DFT results

Within HSE, Mn on Ge's site in rutile GeO2 (space group P42/mnm) (charge -1, spin 2, about D2h symmetry, nucleus: Mn with 6 O at 1.92 to 2.04 Å, part of the defect and with the most spin) (remark: transition-metal guests' couplings missed their lab check; the orbital term is left out, and may be large) is found to have an isotropic ⁵⁵Mn hyperfine coupling a of -134 MHz and an axial ⁵⁵Mn hyperfine coupling b (A∥ = a + 2b) of 34.3 MHz.